Crystal	Space group	Case	Theory	Calculated band gap [eV]
Au2O3	Fdd2	+2.4% uniaxial strain along [001]	HSE06@PBE	2.55